Simulation summary

r²SCAN predicts that Ag1 As2 Hf6 (P-62m) has an electronic density of states N(E_F) with SO coupling of 0.63 per eV per atom. r²SCAN predicts that Ag1 Ga2 Sc2 (C2/m) has a formation energy from the elements of -0.53 eV/atom. r²SCAN predicts that In1 Sc1 Y1 (I4mm) has a 4d-projected electron count per Y site in the occupied bands of 2.1, a DOS-weighted average of E − E_F over occupied Y 4d states of -1.44 eV, a 3d-projected electron count per Sc site in the occupied bands of 1.8, a DOS-weighted average of E − E_F over occupied Sc 3d states of -1.23 eV, a 5s-projected electron count per In site in the occupied bands of 1.2 and a DOS-weighted average of E − E_F over occupied In 5s states of -5.81 eV. r²SCAN gives Bi2AuPuO8 (P-1) a Pu spin moment magnitude (with SOC) of 0.91 Bohr magnetons and a net spin moment μ_S from a spin-orbit calculation of 0.94 μB per formula unit.